Q: What does optB88-vdW give for CdCa₂C₃N₆ (space group C2/m, #12) (remark: doubtful: it includes the strain energy of another functional's geometry)?
A: The mixing energy relative to CaCN₂ and CdCN₂ in the R3̄m structure is 0.223 meV/atom.